Calculated properties

Calculations on neutral antisite palladium on the aluminum sublattice (next to 6 Al, 2 Pd and 6 Ru) in Al<sub>4</sub>PdRu<sub>3</sub> [Pmmm] (32-atom cell, μ<sub>i</sub> = μ<sub>i</sub>(pure element)) with r2SCAN+D3(BJ) yield a formation energy E<sub>f</sub> of 2.64 eV.

Calculations on a neutral missing silicon atom in Ir<sub>2</sub>Mg<sub>2</sub>Si [P4/mbm] (40-atom cell, μ<sub>i</sub> = μ<sub>i</sub>(pure element)) with PBEsol yield a formation energy E<sub>f</sub> of 2.56 eV.

With r2SCAN+D3(BJ)-ATM, we obtain for a neutral Pt vacancy (10-fold site) in Pt5SnSb [P4/mmm] (28-atom cell, from the pure elements) a formation energy E<sub>f</sub> of 0.77 eV.

With PBEsol, we obtain for a neutral In-on-Cu antisite in AgCu4In [F-43m] (24-atom cell, from the pure elements) (remark: doubtful) a formation energy E<sub>f</sub> of 0.29 eV.

Calculations on a neutral missing carbon atom in Rh<sub>6</sub>Hf<sub>2</sub>C [Fm-3m] (36-atom cell, μ<sub>i</sub> = μ<sub>i</sub>(pure element)) with HSE06 (remark: doubtful: it includes the strain energy of another functional's geometry) yield a formation energy E<sub>f</sub> of 0.86 eV.

Calculations on a neutral missing zirconium atom (12-fold site) in Ni<sub>2</sub>Zr<sub>3</sub>Si<sub>4</sub> [C2/m] (27-atom cell, μ<sub>i</sub> = μ<sub>i</sub>(pure element)) with PBEsol yield a formation energy E<sub>f</sub> of 4.33 eV.

Calculations on a neutral fluorine interstitial in ordered InAs<sub>0.75</sub>Sb<sub>0.25</sub> [Pmm2] (32-atom cell, μ<sub>i</sub> = μ<sub>i</sub>(pure element)) with HSE06 (remark: doubtful: it includes the strain energy of another functional's geometry) yield a formation energy E<sub>f</sub> of -2.09 eV.

Calculations on a neutral missing strontium atom in Al<sub>4</sub>AuSrGe<sub>2</sub> [R-3m] (32-atom cell, μ<sub>i</sub> = μ<sub>i</sub>(pure element)) with MACE-MPA-0 (machine-learned potential) yield a formation energy E<sub>f</sub> of 2.59 eV.

Calculations on neutral interstitial cadmium in AlCdLa<sub>3</sub>S<sub>7</sub> [P6<sub>3</sub>] (24-atom cell, μ<sub>i</sub> = μ<sub>i</sub>(pure element)) with r2SCAN+SOC (remark: doubtful: it includes the strain energy of another functional's geometry) yield a formation energy E<sub>f</sub> of 2.88 eV.

With r2SCAN, we obtain for a neutral H vacancy (5-fold site) in CsKPdH2 [I4mm] (25-atom cell, from the pure elements) a formation energy E<sub>f</sub> of 1.46 eV.

With r2SCAN+SOC, we obtain for a neutral missing platinum atom in PtRh<sub>3</sub> [P6<sub>3</sub>/mmc] (supercell of 24 atoms, under platinum-rich conditions) (remark: doubtful: it includes the strain energy of another functional's geometry) a formation energy E<sub>f</sub> of 1.47 eV.

Calculations on a neutral Mg-on-In antisite (site 1 of 2) in Mg7In4Sn [P-3m1] (48-atom cell, from the pure elements) with LDA (remark: doubtful: it includes the strain energy of another functional's geometry) yield a formation energy E<sub>f</sub> of 0.27 eV.

Calculations on a neutral Mo-on-Al antisite (site 2 of 4) in WMoCuAl9 [P312] (36-atom cell, from the pure elements) with SOGGA11 (remark: doubtful: it includes the strain energy of another functional's geometry) yield a formation energy E<sub>f</sub> of -0.24 eV.

Calculations on neutral antisite selenium on the tin sublattice in Sn<sub>2</sub>HfSe<sub>6</sub> [P-3m1] (36-atom cell, μ<sub>i</sub> = μ<sub>i</sub>(pure element)) with rVV10 yield a formation energy E<sub>f</sub> of 1.41 eV.

Calculations on a neutral missing germanium atom (site 4 of 7) in SnGe<sub>7</sub>SeTe<sub>7</sub> [P1] (32-atom cell, μ<sub>i</sub> = μ<sub>i</sub>(pure element)) with PET-OMAD-S (machine-learned potential) yield a formation energy E<sub>f</sub> of 0.16 eV.

Calculations on a neutral Zr vacancy (site 1 of 3) in Zr5Ge3 [Fmmm] (32-atom cell, Ge-rich) with r2SCAN+SOC yield a formation energy E<sub>f</sub> of 0.87 eV.

Calculations on a neutral boron interstitial in TiHf<sub>5</sub>N<sub>6</sub> [R32] (48-atom cell, μ<sub>i</sub> = μ<sub>i</sub>(pure element)) with r2SCAN yield a formation energy E<sub>f</sub> of 4.45 eV.

Calculations on neutral antisite gallium on the antimony sublattice in Ga<sub>2</sub>SbBi [P-4m2] (32-atom cell, μ<sub>i</sub> = μ<sub>i</sub>(pure element)) with LDA (remark: doubtful: it includes the strain energy of another functional's geometry) yield a formation energy E<sub>f</sub> of 0.77 eV.

Calculations on a neutral carbon interstitial in IrBa<sub>8</sub>O<sub>2</sub> [P-1] (33-atom cell, μ<sub>i</sub> = μ<sub>i</sub>(pure element)) with HSE06 (remark: doubtful: it includes the strain energy of another functional's geometry) yield a formation energy E<sub>f</sub> of 1.87 eV.

Calculations on a neutral missing phosphorus atom (site 3 of 3) in Al<sub>3</sub>InP<sub>3</sub>As [Pmm2] (64-atom cell, μ<sub>i</sub> = μ<sub>i</sub>(pure element)) with r2SCAN yield a formation energy E<sub>f</sub> of 4.85 eV.

With r2SCAN, we obtain for neutral antisite platinum on the germanium sublattice (next to 3 Pd and 6 Pt) in PtPdGe [P31m] (27-atom cell, μ<sub>i</sub> = μ<sub>i</sub>(pure element)) a formation energy E<sub>f</sub> of 3.05 eV.

Calculations on a neutral hydrogen interstitial in Sn<sub>4</sub>PbSe<sub>5</sub> [C2/m] (30-atom cell, μ<sub>i</sub> = μ<sub>i</sub>(pure element)) with TM (remark: doubtful: it includes the strain energy of another functional's geometry) yield a formation energy E<sub>f</sub> of 1.04 eV.

With SOGGA, we obtain for a neutral missing iron atom in Ni<sub>3</sub>Pt<sub>4</sub>Fe [I4/mmm] (32-atom cell, μ<sub>i</sub> = μ<sub>i</sub>(pure element)) (remark: doubtful: it includes the strain energy of another functional's geometry) a formation energy E<sub>f</sub> of 2.25 eV.

With PBEsol, we obtain for neutral antisite zinc on the tellurium sublattice in ordered ZnS<sub>0.75</sub>Te<sub>0.25</sub> [P-4m2] (32-atom cell, μ<sub>i</sub> = μ<sub>i</sub>(pure element)) a formation energy E<sub>f</sub> of 2.57 eV.